{"compound": "reaction HI* → H* + I* on Ru(0001) precovered with 1.3 PhEt per nm²", "system": "1.59 nm² cell, PhEt: ethylbenzene", "method": "rev-vdW-DF2", "stretched I-H bond length in the TS geometry (bond breaking) [angstrom]": 1.80, "rigid-slab imaginary frequency at the first-order saddle point, given as a positive number [cm^-1]": 538, "net charge on the adsorbate at the saddle point (Bader partitioning) [e]": -0.03, "zero-point energy correction to the forward activation energy [eV]": -0.03}